At the r²SCAN+D4 level, Br5 Cl1 Sc2 (space group Cm) shows a volume per atom of 30.3 Å³ per atom.
At the DFT-r2SCAN level, La1 Li1 S2 (space group Fd-3m) shows a volume per atom of 23.8 Å³ per atom.
According to DFT-r2SCAN, Au1 N1 Sr1 (space group F-43m) has a volume per atom of 19.0 Å³ per atom.
According to r²SCAN+D4, NOF3 (space group R3m) has a volume per atom of 14.7 Å³ per atom.